| Compound | Space group | System | Functional | Remark | Result |
|---|---|---|---|---|---|
| two hcp ruthenium(0001) electrodes joined by 7 sulfur atoms per square nanometre | - | listed from the bottom up, close-packed rows parallel | DFT (r2SCAN) | this method missed its lab check; an idealized interface; the parted faces rebuild; a lower structure may exist | work of separation at the weakest cut 2.93 J/m^2 |
| amorphous In2O3 | - | O atom (bonded to 3 In; 3.96 Å from the defect) at interstitial H (charge -1; as a hydroxyl; nearest metals In at 2.6 Å, In at 2.7 Å, In at 3.0 Å, In at 3.1 Å and In at 3.2 Å) | DFT (r2SCAN) | such values missed their lab check; a learned potential made the glass; it may ionize in a larger cell; metals trap two of the electrons, and in HSE06 such forms are almost never as stable as charge +1; includes a lasting rearrangement of the glass | C_Q (e²qQ/h) of ¹⁷O 5.48 MHz; quadrupole asymmetry parameter η 0.30 |
| amorphous In-Ga-Zn oxide (In:Ga:Zn = 3:1:1) | - | O atom (bonded to 2 In and 2 Zn; 3.57 Å from the defect) at an O vacancy (charge 0; the missing O was bonded to 2 In and 1 Zn; nearest metals In at 1.3 Å, In at 2.2 Å, Zn at 2.8 Å, Ga at 3.2 Å and In at 3.5 Å) | DFT (r2SCAN) | such values missed their lab check; a learned potential made the glass; includes a lasting rearrangement of the glass | C_Q (e²qQ/h) of ¹⁷O 2.32 MHz; quadrupole asymmetry parameter η 0.76 |
| In in place of one Mo atom 5.0 Å below the Si-terminated tetragonal MoSi2(112) surface | - | - | rev-vdW-DF2 | - | In z-coordinate relative to the top atoms of the clean slab (positive towards vacuum) -4.91 angstrom; deviation of the indium atom from the regular lattice position 0.13 angstrom; closest indium–silicon contact distance 2.73 angstrom; closest indium–molybdenum contact distance 3.13 angstrom; Bader charge on In 0.34 e; max. host atom displacement 0.45 angstrom |
| Ni$_2$Al$_3$ | P$\bar{3}$m1, no. 164 | randomly distributed Ni vacancies, 3.0 per 100 lattice sites, or 8% of the Ni sites | DFT-PBEsol | - | typical nearest-neighbour Ni–Ni separation 2.69 angstrom; typical nearest-neighbor distance from Ni to Al 2.41 angstrom; typical nearest-neighbour Al–Al separation 2.72 angstrom |
| elementary step CHNH$_2$* + * → CHNH* + H* on C54-TiSi$_2$(111) with Si termination | - | - | rev-vdW-DF2 | not checked against measurements | ΔE$_r$ (each adsorbed species calculated separately) -0.45 eV |
| amorphous TiO$_2$ surface bearing 4.1 OH groups per nm² | - | bis(dimethylamino)dimethylsilane adsorbed, 1.46 nm² cell | optB88-vdW//r2SCAN+rVV10 | not checked against measurements; one patch of a glass that a learned potential made | E$_{ads}$ of the molecule (negative = bound) -1.41 eV |
| the 180° domain wall on (31-40) in wurtzite BeO | - | an IDB* with a kink every 3½ cells, whose step moves those kinks, at -4% biaxial strain across the polar axis | r2SCAN+rVV10 | this method missed its lab check | expansion normal to the domain wall 2 pm |
| gas-phase dissociative electron attachment e⁻ + Ti(NEt2) → Ti⁻ + NEt2 | - | - | B2GP-PLYP-D3(BJ)//ωB97X-D3(BJ) | not checked against measurements; a ground state's spin is unsure; an electronic state is unsure | thermodynamic threshold (T = 0 K) 2.84 eV |
| Ge–O bond cleavage in GeF$_3$-OGe(OH)$_3$ (a cluster model of GeO$_2$) by HF together with H$_3$O⁺ in aqueous solution | - | 3 further explicit waters, etchant at 1 mol/L, its parts already together, associative path | ωB97M-V/C-PCM//B3LYP-D4 | this method missed its lab check; the change with temperature is unreliable | decadic logarithm of the Eyring–Polanyi rate per bond in s⁻¹ at 80 °C with the pre-formed etchant complex at 1 mol dm⁻³ 2.8 |
| Mo(110)-(2×1) with 0.5 ML of O in threefold hollow sites | - | surface Mo atom (bonded to 2 O and 10 Mo, and to N of the adsorbate; 1.0 Å below the adsorbate-free surface's top heavy atom) beside reacted Hf(NMe2)4 (split into C6H18HfN3 (on Mo and O) and C2H6N (on Mo)), coverage 0.89 per nm² | r2SCAN+rVV10 | other products may be lower | Mo-O bond distance 2.08 angstrom; d$_{min}$(Mo–Mo) 2.57 angstrom; maximum Mo–Mo bond length 3.25 angstrom; substrate–adsorbate bond distance d(Mo–N) 2.21 angstrom |
| polar orthorhombic (Pca21) HfO$_2$ with Y on 6.25% of the cation sites and compensating vacancies on 1.56% of the O sites | - | stress-free, one quasi-random Hf30Y2O63 cell, lowest unconstrained path found for polarization reversal in 32 formula units | DFT (r2SCAN) | not checked against measurements | energy barrier to polarisation reversal, ΔE$_b$ 55.7 meV per formula unit |
| MoP (molybdenum phosphide) | P$\bar{6}$m2, no. 187 | suspended (0001)-oriented film, 3.02 nm in thickness,, 19 atomic layers, both faces Mo-terminated, 300 K, current along [1-100] | PBEsol on rescaled r2SCAN geometries | not checked against measurements | ballistic conductance per width G/W at -0.2 eV relative to the Fermi level 23.5 G₀/nm; ballistic conductance per width G/W at -0.1 eV relative to the Fermi level 24.6 G₀/nm; ballistic conductance per width G/W at +0.1 eV relative to the Fermi level 21.9 G₀/nm; ballistic conductance per width G/W at +0.2 eV relative to the Fermi level 21.0 G₀/nm |
| ordered Hf$_{0.5}$Zr$_{0.5}$O$_2$ | Pc, no. 7 | Au$_{\mathrm{Hf}}$, polar orthorhombic phase, Hf and Zr in alternate (001) planes, charge -1 | DFT (r2SCAN) | - | average Bader charge of 2 O atoms 2.0 Å from the defect center -1.13 e; average Bader charge of 2 O atoms 2.1 Å from the defect center -1.17 e; O Bader charge (one atom, 2.6 Å from the defect center) -1.28 e; O Bader charge (one atom, 2.7 Å from the defect center) -1.30 e; O Bader charge (one atom, 2.8 Å from the defect center) -1.27 e; O Bader charge (one atom, 3.2 Å from the defect center) -1.32 e |
| ZnO (zinc oxide) | - | vacancy-assisted diffusion of substitutional Cu on Zn sites, path: the lowest for long-range travel within one plane, charge -2 | DFT (r2SCAN) | a rival form or path lies close; not checked against measurements | ΔV$_m$ (> 0 if the migration barrier rises under compression) -5.8 Å³ |
| isolated Ir adatom on Rh(111) under 1.5% biaxial compressive strain | - | - | DFT-PBEsol | the same calculation in r2SCAN+rVV10 missed its lab check on metal adatoms; functionals disagree on its spin | energy change on adsorbing an isolated atom on the surface (negative if bound) -5.790 eV |